[DFT-r2SCAN] cubic Sr2MgReO6 [Fm-3m] (remark: doubtful): N(E) within ~0.4 eV of EF = 0.281 states/eV per atom, spin polarization near EF = 91.07 %
[PET-OMat-S (machine-learned potential)] Ni3Ga [Pm-3m]: mean atomic volume = 11.4 Å3/atom
[vdW-DF2] orthorhombic TiTa2Si6 [C222], (001) slab, slab thickness = 19.7 Å: N(E) within ~0.2 eV of EF = 0.495 states/eV per atom
[PET-OMat-S (machine-learned potential)] tetragonal ordered Hf0.5Zr0.5N [P4/mmm], neutral vacancy on the nitrogen sublattice (V_N) (next to 4 Hf and 2 Zr), 32-atom cell, chemical potentials of the pure elements: energy of formation = 3.39 eV